Simulation summary

Within r²SCAN+U+rVV10, Cu3PdBr8 (C2/m) is found to have a Cu 3d orbital occupancy per atom of 9.5, a Cu 3d-band center vs. VBM (occupied states) of -3.87 eV, a Pd 4d orbital occupancy per atom of 8.9, a Pd 4d-band center vs. VBM (occupied states) of -1.90 eV, a Br 4p orbital occupancy per atom of 5.4 and a Br 4p-band center vs. VBM (occupied states) of -2.74 eV.
Within r²SCAN+U, silver copper fluoride (Ag6CuF12) (P-1, no. 2) is found to have an Ag 4d orbital occupancy per atom of 9.5, an Ag 4d-band center vs. VBM (occupied states) of -2.23 eV, a Cu 3d orbital occupancy per atom of 9.0, a Cu 3d-band center vs. VBM (occupied states) of -3.66 eV, a F 2p orbital occupancy per atom of 5.7 and a F 2p-band center vs. VBM (occupied states) of -4.01 eV.
In2CuSbO6 (R3, no. 146) was studied in r²SCAN, where its Sb 5s orbital occupancy per atom equals 0.8, its barycentre of the filled part of the Sb 5s band referenced to the Fermi energy equals -10.09 eV, its Sb 5p orbital occupancy per atom equals 1.1, its barycentre of the filled part of the Sb 5p band referenced to the Fermi energy equals -6.72 eV, its O 2p orbital occupancy per atom equals 5.0 and its barycentre of the filled part of the O 2p band referenced to the Fermi energy equals -4.82 eV.
Within r²SCAN+rVV10, cesium sodium gold arsenide (Cs3NaAu2As2) (Pm, no. 6) is found to have an As 4p orbital occupancy per atom of 4.4 and an As 4p-band center vs. VBM (occupied states) of -1.57 eV.
Within r²SCAN+rVV10, C13H17ClN2O3S (P-1, no. 2) is found to have a C 2p orbital occupancy per atom of 2.6, a C 2p-band center vs. VBM (occupied states) of -5.85 eV, a H 1s orbital occupancy per atom of 0.6, a H 1s-band center vs. VBM (occupied states) of -6.21 eV, an O 2p orbital occupancy per atom of 4.3 and an O 2p-band center vs. VBM (occupied states) of -4.84 eV.
Within r²SCAN+U+rVV10, potassium lithium titanium chloride (KLi2TiCl6) (P-1, no. 2) is found to have a K 3p orbital occupancy per atom of 6.0, a K 3p-band center vs. VBM (occupied states) of -12.97 eV, a Ti 3d orbital occupancy per atom of 2.4, a Ti 3d-band center vs. VBM (occupied states) of -2.60 eV, a Cl 3p orbital occupancy per atom of 5.6 and a Cl 3p-band center vs. VBM (occupied states) of -3.06 eV.
YPt2Zn3 intermetallic (Immm, no. 71) was studied in r²SCAN, where its Y 4d orbital occupancy per atom equals 2.3, its barycentre of the filled part of the Y 4d band referenced to the Fermi energy equals -3.05 eV, its Pt 5d orbital occupancy per atom equals 9.3, its barycentre of the filled part of the Pt 5d band referenced to the Fermi energy equals -3.44 eV, its Zn 3d orbital occupancy per atom equals 10 and its barycentre of the filled part of the Zn 3d band referenced to the Fermi energy equals -7.39 eV.
Ti3Ni4 intermetallic (R-3, no. 148) was studied in r²SCAN, where its Ti 3d orbital occupancy per atom equals 2.9, its barycentre of the filled part of the Ti 3d band referenced to the Fermi energy equals -2.38 eV, its Ni 3d orbital occupancy per atom equals 8.8 and its barycentre of the filled part of the Ni 3d band referenced to the Fermi energy equals -2.46 eV.
Within r²SCAN, yttrium aluminum antimonide (Y5Al2Sb) (I4/mcm, no. 140) is found to have an Y 4d orbital occupancy per atom of 2.0, a barycentre of the filled part of the Y 4d band referenced to the Fermi energy of -1.56 eV, an Al 3p orbital occupancy per atom of 2.5, a barycentre of the filled part of the Al 3p band referenced to the Fermi energy of -1.65 eV, a Sb 5s orbital occupancy per atom of 1.5 and a barycentre of the filled part of the Sb 5s band referenced to the Fermi energy of -9.88 eV.
CaZn5Ga7 intermetallic (Imm2, no. 44) was studied in r²SCAN, where its Zn 3d orbital occupancy per atom equals 9.9, its barycentre of the filled part of the Zn 3d band referenced to the Fermi energy equals -8.10 eV, its Ga 4s orbital occupancy per atom equals 1.4, its barycentre of the filled part of the Ga 4s band referenced to the Fermi energy equals -6.07 eV, its Ga 4p orbital occupancy per atom equals 2.5 and its barycentre of the filled part of the Ga 4p band referenced to the Fermi energy equals -4.15 eV.
Within r²SCAN, barium silver rhodium oxide (Ba2AgRhO6) (I4/m, no. 87) is found to have an Ag 4d orbital occupancy per atom of 9.3, a barycentre of the filled part of the Ag 4d band referenced to the Fermi energy of -3.63 eV, a Ba 5p orbital occupancy per atom of 5.9, a barycentre of the filled part of the Ba 5p band referenced to the Fermi energy of -10.92 eV, a Rh 4d orbital occupancy per atom of 6.5 and a barycentre of the filled part of the Rh 4d band referenced to the Fermi energy of -4.80 eV.
Within r²SCAN, RbKPb2F6 (Amm2) is found to have a Pb 6p orbital occupancy per atom of 0.7, a Pb 6p-band center vs. VBM (occupied states) of -3.58 eV, a F 2p orbital occupancy per atom of 5.7 and a F 2p-band center vs. VBM (occupied states) of -3.09 eV.
ScTiCuZn intermetallic (F-43m, no. 216) was studied in r²SCAN, where its Sc 3d orbital occupancy per atom equals 2.1, its barycentre of the filled part of the Sc 3d band referenced to the Fermi energy equals -1.77 eV, its Ti 3d orbital occupancy per atom equals 3.0, its barycentre of the filled part of the Ti 3d band referenced to the Fermi energy equals -1.32 eV, its Cu 3d orbital occupancy per atom equals 9.7 and its barycentre of the filled part of the Cu 3d band referenced to the Fermi energy equals -3.24 eV.
Within r²SCAN+rVV10, lithium silver cerium chloride (LiAgCeCl6) (P-31c, no. 163) is found to have an Ag 4d orbital occupancy per atom of 9.9, an Ag 4d-band center vs. VBM (occupied states) of -1.59 eV, a Ce 5d orbital occupancy per atom of 2.0, a Ce 4f orbital occupancy per atom of 1.0, a Ce 4f-band center vs. VBM (occupied states) of -1.42 eV and a Cl 3p orbital occupancy per atom of 5.4.
Within r²SCAN+U+rVV10, thallium tin vanadium bromide (Tl2SnVBr6) (P21/c, no. 14) is found to have a V 3d orbital occupancy per atom of 3.6, a V 3d-band center vs. VBM (occupied states) of -0.92 eV, a Br 4p orbital occupancy per atom of 5.4 and a Br 4p-band center vs. VBM (occupied states) of -2.80 eV.
Within r²SCAN, Zr4Hf2C3P3 (C2/c, no. 15) is found to have a Hf 5d orbital occupancy per atom of 2.9, a Zr 4d orbital occupancy per atom of 2.9, a C 2p orbital occupancy per atom of 3.4, a barycentre of the filled part of the C 2p band referenced to the Fermi energy of -3.10 eV, a P 3p orbital occupancy per atom of 3.8 and a barycentre of the filled part of the P 3p band referenced to the Fermi energy of -3.15 eV.
Within r²SCAN+rVV10, AuRb2SbS4 (Pbcm, no. 57) is found to have a Rb 4p orbital occupancy per atom of 6.0, a Rb 4p-band center vs. VBM (occupied states) of -10.13 eV, an Au 5d orbital occupancy per atom of 9.6, an Au 5d-band center vs. VBM (occupied states) of -2.83 eV, a Sb 5s orbital occupancy per atom of 1.3 and a Sb 5s-band center vs. VBM (occupied states) of -10.61 eV.
Within r²SCAN, La2O5Se (Pc, no. 7) is found to have an O 2p orbital occupancy per atom of 4.8 and an O 2p-band center vs. VBM (occupied states) of -2.18 eV.
Na3IBr6 (P21/c, no. 14) was studied in r²SCAN+rVV10, where its I 5p orbital occupancy per atom equals 4.2, its Br 4p orbital occupancy per atom equals 5.5 and its Br 4p-band center vs. VBM (occupied states) equals -1.49 eV.
Within r²SCAN, Ta4Ru5Ga intermetallic (P4/mmm, no. 123) is found to have a Ta 5d orbital occupancy per atom of 3.7, a barycentre of the filled part of the Ta 5d band referenced to the Fermi energy of -3.62 eV, a Ru 4d orbital occupancy per atom of 7.3, a barycentre of the filled part of the Ru 4d band referenced to the Fermi energy of -3.42 eV, a Ga 4s orbital occupancy per atom of 1.0 and a barycentre of the filled part of the Ga 4s band referenced to the Fermi energy of -8.05 eV.
Tm5Ni2In4 intermetallic (Pbam, no. 55) was studied in r²SCAN, where its Tm 5d orbital occupancy per atom equals 2.2, its barycentre of the filled part of the Tm 5d band referenced to the Fermi energy equals -2.20 eV, its Ni 3d orbital occupancy per atom equals 8.9, its barycentre of the filled part of the Ni 3d band referenced to the Fermi energy equals -2.00 eV, its In 5s orbital occupancy per atom equals 1.1 and its barycentre of the filled part of the In 5s band referenced to the Fermi energy equals -6.01 eV.
Within r²SCAN+rVV10, C12H13NO3S (P21, no. 4) is found to have a N 2p orbital occupancy per atom of 3.9, a N 2p-band center vs. VBM (occupied states) of -4.94 eV, a S 3p orbital occupancy per atom of 3.9 and a S 3p-band center vs. VBM (occupied states) of -2.45 eV.
YPb3 intermetallic (Pm-3m, no. 221) was studied in r²SCAN, where its Y 4d orbital occupancy per atom equals 2.0, its barycentre of the filled part of the Y 4d band referenced to the Fermi energy equals -2.44 eV, its Pb 6s orbital occupancy per atom equals 1.7, its barycentre of the filled part of the Pb 6s band referenced to the Fermi energy equals -8.52 eV, its Pb 6p orbital occupancy per atom equals 2.4 and its barycentre of the filled part of the Pb 6p band referenced to the Fermi energy equals -2.77 eV.
barium platinum germanide (BaPt2Ge2) (C2/m, no. 12) was studied in r²SCAN, where its Ge 4p orbital occupancy per atom equals 3.0 and its barycentre of the filled part of the Ge 4p band referenced to the Fermi energy equals -3.35 eV.